{"compound": "mercury tin selenide (Hg2SnSe4)", "space_group": "I-4", "method": "r2SCAN+rVV10", "mass density [g/cm3]": 7.04, "ΔE vs. competing phases [meV atom⁻¹]": 12, "E_coh [eV per atom]": 2.55, "observed": "density 7.13 g/cm³ (thiogallate (defect chalcopyrite), calculated from lattice parameters, X-ray)"}
{"compound": "iridium osmium telluride (IrOs2Te6)", "space_group": "Pbca", "method": "DFT (r2SCAN)", "mass density [g/cm3]": 11.03, "ΔE vs. competing phases [meV atom⁻¹]": 38, "E_coh [eV per atom]": 4.28, "DOS at the Fermi level [per eV per atom]": 0.37}
{"compound": "yttrium disilicate", "space_group": "Cm", "method": "DFT (r2SCAN)", "mass density [g/cm3]": 3.81, "E_coh [eV per atom]": 6.68, "observed": "Y2Si2O7 (phase not stated): density 4.06 g/cm³"}
{"compound": "RhRu3Sb9Te3", "space_group": "R3", "method": "DFT (r2SCAN)", "mass density [g/cm3]": 7.70}
{"compound": "magnesium aluminum nitride (Mg3Al2N4)", "space_group": "C2/c", "method": "r2SCAN+rVV10", "mass density [g/cm3]": 3.15, "ΔE vs. competing phases [meV atom⁻¹]": 94, "E_coh [eV per atom]": 4.75, "observed": "Mg3Al2N4 (hexagonal): density 3.05 g/cm³"}
{"compound": "mercury zinc telluride (HgZnTe2)", "space_group": "I-42d", "method": "r2SCAN+rVV10", "mass density [g/cm3]": 6.94, "ΔE vs. competing phases [meV atom⁻¹]": 3, "E_coh [eV per atom]": 2.20}
{"compound": "chalcopyrite lithium gallium telluride", "method": "r2SCAN+rVV10", "mass density [g/cm3]": 4.67, "ΔE vs. competing phases [meV atom⁻¹]": -20, "E_coh [eV per atom]": 3.13}
{"compound": "Ge4MoO11", "space_group": "P-1", "method": "DFT (r2SCAN)", "mass density [g/cm3]": 5.98, "ΔE vs. competing phases [meV atom⁻¹]": 45, "E_coh [eV per atom]": 5.11}
{"compound": "V11ReSi4", "space_group": "P-42m", "method": "DFT (r2SCAN)", "mass density [g/cm3]": 6.95, "ΔE vs. competing phases [meV atom⁻¹]": 3, "E_coh [eV per atom]": 5.40, "DOS at the Fermi level [per eV per atom]": 1.22}
{"compound": "cobalt manganese nitride (CoMn2N3)", "space_group": "Imm2", "method": "DFT (r2SCAN)", "mass density [g/cm3]": 5.49, "ΔE vs. competing phases [meV atom⁻¹]": 76, "E_coh [eV per atom]": 4.58, "DOS at the Fermi level [per eV per atom]": 0.48}
{"compound": "zinc aluminum titanium nitride (ZnAl2TiN4)", "space_group": "Pc", "method": "DFT (r2SCAN)", "mass density [g/cm3]": 4.15, "ΔE vs. competing phases [meV atom⁻¹]": 21, "E_coh [eV per atom]": 5.39}
{"compound": "monoclinic aluminum niobate", "method": "DFT (r2SCAN)", "mass density [g/cm3]": 4.33, "ΔE vs. competing phases [meV atom⁻¹]": -27, "E_coh [eV per atom]": 6.64}
{"compound": "S3SeW2", "space_group": "P6_3/mmc", "method": "r2SCAN+D4", "mass density [g/cm3]": 7.95, "ΔE vs. competing phases [meV atom⁻¹]": 1}
{"compound": "praseodymium zinc nickel oxide (Pr2ZnNiO6)", "space_group": "P2_1/c", "method": "DFT (r2SCAN)", "mass density [g/cm3]": 7.32, "ΔE vs. competing phases [meV atom⁻¹]": -36}
{"compound": "La9Sc7O24", "space_group": "P-1", "method": "DFT (r2SCAN)", "mass density [g/cm3]": 5.85, "ΔE vs. competing phases [meV atom⁻¹]": 42, "E_coh [eV per atom]": 7.07}
{"compound": "HfTa2Sb", "space_group": "P42/mmc", "method": "DFT (r2SCAN)", "mass density [g/cm3]": 14.35, "ΔE vs. competing phases [meV atom⁻¹]": 165, "E_coh [eV per atom]": 6.35, "DOS at the Fermi level [per eV per atom]": 0.96}
{"compound": "iron tetrafluoride", "space_group": "R-3c", "method": "r2SCAN+U", "mass density [g/cm3]": 3.50, "ΔE vs. competing phases [meV atom⁻¹]": 31}
{"compound": "NNbO3Ti", "space_group": "P2_1/c", "method": "DFT (r2SCAN)", "mass density [g/cm3]": 5.47, "ΔE vs. competing phases [meV atom⁻¹]": 28, "E_coh [eV per atom]": 6.70}
{"compound": "scandium tungsten carbide (ScW2C3)", "space_group": "P6_3/mcm", "method": "DFT (r2SCAN)", "mass density [g/cm3]": 11.65, "ΔE vs. competing phases [meV atom⁻¹]": 0, "E_coh [eV per atom]": 7.51, "DOS at the Fermi level [per eV per atom]": 0.08}
{"compound": "rubidium zirconium arsenide (Rb2ZrAs2)", "space_group": "Ibam", "method": "DFT (r2SCAN)", "mass density [g/cm3]": 3.68, "ΔE vs. competing phases [meV atom⁻¹]": -22, "E_coh [eV per atom]": 3.45}
{"compound": "N4SbTi4", "space_group": "I4/mmm", "method": "DFT (r2SCAN)", "mass density [g/cm3]": 5.67, "ΔE vs. competing phases [meV atom⁻¹]": 104, "E_coh [eV per atom]": 6.11, "DOS at the Fermi level [per eV per atom]": 0.42}
{"compound": "Ta-Tc compound TaTc", "space_group": "Pm-3m", "method": "DFT (r2SCAN)", "mass density [g/cm3]": 14.52, "ΔE vs. competing phases [meV atom⁻¹]": -181, "E_coh [eV per atom]": 7.69, "DOS at the Fermi level [per eV per atom]": 0.21}
{"compound": "NiO", "space_group": "Fm-3m", "method": "r2SCAN+U", "mass density [g/cm3]": 6.78, "ΔE vs. competing phases [meV atom⁻¹]": -93, "observed": "density 6.7 g/cm³ (bunsenite)"}
{"compound": "GeBr2", "space_group": "R-3m", "method": "DFT (r2SCAN)", "mass density [g/cm3]": 4.16, "E_coh [eV per atom]": 2.73}
{"compound": "nickel tin selenide (NiSnSe)", "space_group": "P2_13", "method": "r2SCAN+rVV10", "mass density [g/cm3]": 7.75, "ΔE vs. competing phases [meV atom⁻¹]": 12, "E_coh [eV per atom]": 4.08, "DOS at the Fermi level [per eV per atom]": 0.19}
{"compound": "B2Mg2O12WZr2", "space_group": "C2", "method": "DFT (r2SCAN)", "mass density [g/cm3]": 5.15, "E_coh [eV per atom]": 6.62}
{"compound": "tantalum nitride (Ta2N3)", "space_group": "P-4m2", "method": "r2SCAN+rVV10", "mass density [g/cm3]": 13.21, "ΔE vs. competing phases [meV atom⁻¹]": 6, "E_coh [eV per atom]": 7.55, "DOS at the Fermi level [per eV per atom]": 0.20}
{"compound": "Be5Si3", "space_group": "Cmcm", "method": "DFT (r2SCAN)", "mass density [g/cm3]": 2.09, "ΔE vs. competing phases [meV atom⁻¹]": 312, "E_coh [eV per atom]": 3.81, "DOS at the Fermi level [per eV per atom]": 0.18}
{"compound": "calcium rhodium arsenide (CaRh2As2)", "space_group": "I4/mmm", "method": "revTPSS", "mass density [g/cm3]": 7.46, "DOS at the Fermi level [per eV per atom]": 0.72}
{"compound": "ZnAs2", "space_group": "C2/c", "method": "DFT (r2SCAN)", "mass density [g/cm3]": 5.26, "ΔE vs. competing phases [meV atom⁻¹]": 18, "E_coh [eV per atom]": 2.61, "observed": "ZnAs2 (P21/c): density 5.08 g/cm³"}
{"compound": "WFe2B2", "space_group": "P4/mbm", "method": "DFT (r2SCAN)", "mass density [g/cm3]": 10.78, "E_coh [eV per atom]": 6.23, "DOS at the Fermi level [per eV per atom]": 0.381}
{"compound": "manganese titanium oxide (Mn2TiO6)", "space_group": "P-31m", "method": "DFT (r2SCAN)", "mass density [g/cm3]": 4.10, "E_coh [eV per atom]": 5.45}